Calculated properties

compound & symmetry & functional & result \\
\hline
ZrCuSn & P6_3/mmc & DFT-r2SCAN & ρ_0λ along c 11.59 10⁻¹⁶ Ω m²; ΔE relative to P63mc 15.19 meV per atom \\
BaAg2AuZn & I4mm & DFT-r2SCAN & ρ_0λ along c 15.91 10⁻¹⁶ Ω m² \\
Sc2HfIn3 & P4/mmm & DFT-r2SCAN & ρ_0λ along c 24.96 10⁻¹⁶ Ω m² \\
LuTiSi & P4/nmm & DFT-r2SCAN & ρ_0λ along c 34.10 10⁻¹⁶ Ω m² \\